DFT results

Crystal & Symmetry & Functional & Frequency of the highest optical mode at Γ in the computed cell [1/cm] & Excess enthalpy over a mechanical mixture of P-3m1 RbCsZn2P2 and P-3m1 RbCsZn2As2 [meV/atom] \\
\hline
RbCsZn2AsP & C2/m & HSE06 hybrid DFT & 315.5 & 1.886 \\